First-principles data

MnCo₄(110) in I4/m, 3.9 Å film | HSE06 | DOS near EF (about ±0.2 eV): 0.236 states/eV per atom | spin polarization near the Fermi level: -2.78 % | maximum site-projected spin moment: 3.892 μB
SrPdIn(10-10) in P-62m, 6.5 Å film | GAM (remark: doubtful) | DOS near EF (about ±0.2 eV): 0.457 states/eV per atom